Computed values

Compound; System; Method; Remark; Enthalpy of reaction at 298 K [eV]
reaction RuH2(PF3)4(g) + 2 O2(g) → Ru(s) + 4 POF3(g) + H2(g); -; ωB97M-V with measured sublimation enthalpies; this method missed its lab check; -9.63
reaction MoI4(g) → Mo(s) + 4 I(g); -; ωB97M-V with measured sublimation enthalpies; this method missed its lab check; 3.81
the reaction IrCp(CO)2(g) + 5/8 N2H4(g) → Ir(s) + 3/4 CpH(g) + 5/4 HCN(g) + 2 CO(g) + 7/8 H2(g); -; ωB97M(2) with measured sublimation enthalpies; the same calculation in ωB97M-V missed its lab check; 2.35
the reaction Rh(EtCp)(cod)(g) + 9/2 CH3CH(CH3)OH(g) → Rh(s) + 9/2 CH3C(CH3)O(g) + 15/2 C2H4(g); cod: 1,5-cyclooctadiene; ωB97M(2) with measured sublimation enthalpies; the same calculation in ωB97M-V missed its lab check; 5.73